Computed values

compound & symmetry & case & theory & result \\
\hline
Ba3SiO & Imma & H substituting for O, 1 in 6 & r2SCAN+D3(BJ) & energy of substitution 5.3 eV \\
Ag3SeF2 & Immm & - & r2SCAN & N(E) within ~0.4 eV of EF 0.240 states/eV per atom \\
Al4 Au2 Si1 Y1 & P4/nmm, No. 129 & Cu replacing Au (5-fold site), substituted fraction x = 1/8 & PBEsol & energy of substitution 0.8 eV \\
Au1 Rb1 S2 & P4/mbm, No. 127 & (100) surface plane, 15.3-Å-thick slab & rev-vdW-DF2 & computed smallest direct gap 1.310 eV \\